Crystal, Space group, Case, Method, ΔE_Cl* (HSE06) [eV], OH adsorption energy (HSE06) [eV], ΔE_ads(Cl) − ΔE_ads(OH) (HSE06) [eV]
Mg₂Zn, P6₃/mmc, (0001) slab, the study of adsorption in HSE06 (starting from r²SCAN's structures), -1.68, -1.50, -0.17
Mg₄Ti₃N₄, P-3m1, (0001) slab, the study of adsorption in HSE06 (starting from r²SCAN's structures), -2.13, -2.07, -0.06
Ta₃Cr₃C, Fd-3m, (111) slab, the study of adsorption in HSE06 (starting from r²SCAN's structures), -3.05, -2.72, -0.33